Formula  System  Theory  Remark  Result
amorphous InGaZnO4 of low density (5.53 g/cm³)  O atom (bonded to 3 Ga; 2.68 Å from the defect) at two interstitial H from a split H2 (charge 0; as one H on metal and a hydroxyl; the metals nearest to either H are Zn at 1.7 Å, Zn at 1.7 Å, Zn at 2.3 Å, Ga at 2.4 Å and Ga at 2.6 Å)  HSE06 on r2SCAN geometries  such values missed their lab check; a learned potential made the glass  NQCC C_Q for ¹⁷O 4.47 MHz
In-Zn-O in the amorphous phase (In:Zn at. ratio 1:2)  O atom (of a hydroxyl; neighbours Zn at 1.88 Å (which has 4 O), In at 2.13 Å (5 O); H at 1.016 Å; 1.02 Å from the defect) at interstitial H (charge +1; as a hydroxyl; nearest metals Zn at 2.3 Å, In at 2.7 Å, Zn at 2.8 Å, In at 2.9 Å and Zn at 3.0 Å)  r2SCAN meta-GGA  such values missed their lab check; a learned potential made the glass; includes a lasting rearrangement of the glass; the sign means little, as η is near 1  NQCC C_Q for ¹⁷O -4.14 MHz; quadrupole asymmetry parameter η 0.91
In-Ga-Zn oxide (amorphous, 3:1:1 metal atomic ratio)  O atom (bonded to 1 In, 1 Ga and 2 Zn; to 2 In, 1 Ga and 2 Zn without the defect; 2.71 Å from the defect) at interstitial H (charge -1; as a hydroxyl; nearest metals Ga at 2.4 Å, Zn at 2.5 Å, In at 2.6 Å, In at 2.8 Å and In at 2.9 Å)  r2SCAN meta-GGA  such values missed their lab check; a learned potential made the glass; it may ionize in a larger cell; metals trap two of the electrons, and in HSE06 such forms are almost never as stable as charge +1; includes a lasting rearrangement of the glass  NQCC C_Q for ¹⁷O 2.38 MHz; quadrupole asymmetry parameter η 0.78
In-Zn-O in the amorphous phase (In:Zn at. ratio 1:1)  O atom (bonded to 2 In and 2 Zn; 3.41 Å from the defect) at interstitial H (charge -1; as a hydroxyl; nearest metals In at 2.5 Å, In at 2.5 Å, In at 2.7 Å, Zn at 2.8 Å and In at 2.9 Å)  HSE06 on r2SCAN geometries  such values missed their lab check; a learned potential made the glass; it may ionize in a larger cell; metals trap two of the electrons, and in HSE06 such forms are almost never as stable as charge +1  NQCC C_Q for ¹⁷O 4.64 MHz
In-Ga-Zn oxide (amorphous, 2:1:3 metal atomic ratio)  O atom (bonded to 2 Ga and 1 Zn; 2.43 Å from the defect) at an O vacancy (charge +2; the missing O was bonded to 3 In and 1 Ga; nearest metals In at 2.2 Å, In at 2.3 Å, In at 2.5 Å, Ga at 2.6 Å and Ga at 3.1 Å)  HSE06 on r2SCAN geometries  such values missed their lab check; a learned potential made the glass  NQCC C_Q for ¹⁷O 4.78 MHz
Ga-Zn-O in the amorphous phase (Ga:Zn at. ratio 1:5)  O atom (bonded to 1 Ga and 3 Zn; 3.99 Å from the defect) at interstitial H (charge -1; as a hydroxyl; nearest metals Zn at 2.5 Å, Zn at 2.6 Å, Zn at 2.7 Å, Zn at 2.8 Å and Zn at 2.9 Å)  HSE06 on r2SCAN geometries  such values missed their lab check; a learned potential made the glass; metals trap two of the electrons, and in HSE06 such forms are almost never as stable as charge +1; includes a lasting rearrangement of the glass  NQCC C_Q for ¹⁷O -2.56 MHz
In-Ga-Zn oxide (amorphous, 1:2:1 metal atomic ratio)  O atom (bonded to 1 In, 1 Ga and 1 Zn; 3.09 Å from the defect) at an O vacancy (charge 0; the missing O was bonded to 1 In, 1 Ga and 1 Zn; nearest metals In at 1.3 Å, Ga at 1.7 Å, Zn at 3.2 Å, In at 3.4 Å and Zn at 3.5 Å)  LAK on r2SCAN geometries  such values missed their lab check; a learned potential made the glass; includes a lasting rearrangement of the glass  NQCC C_Q for ¹⁷O 4.20 MHz
In-Ga-Zn oxide (amorphous, 2:3:1 metal atomic ratio)  O atom (neighbours Ga at 1.86 Å (which has 4 O), Ga at 1.91 Å (4 O), In at 2.11 Å (5 O); 3.36 Å from the defect) at an O vacancy holding one H (charge +1; as H on metal; the missing O was bonded to 1 In and 2 Ga; nearest metals Ga at 1.8 Å, In at 1.9 Å, Ga at 2.8 Å, Ga at 3.3 Å and Ga at 3.4 Å)  r2SCAN meta-GGA  such values missed their lab check; a learned potential made the glass  NQCC C_Q for ¹⁷O 5.33 MHz; quadrupole asymmetry parameter η 0.24